First-principles data

Crystal, Symmetry, Theory, Remark, Alloy formation enthalpy from the Pmmm parent compounds Cs4H3Br and Cs4F3Br [meV per atom]
Cs4H2FBr, Pmmm, LDA, doubtful: the cell and its end members may not have kept one structure, -12.99